DFT results

According to r2SCAN+rVV10, SiH3(NiPr2) adsorbed on bare α-quartz SiO2(0001), closed by siloxane bridges (coverage 0.70 per nm², intact) has a shortest non-bonded adsorbate H to surface Si distance of 2.95 Å and a largest-magnitude change in Si-H bond length on adsorption (signed) of -0.011 Å.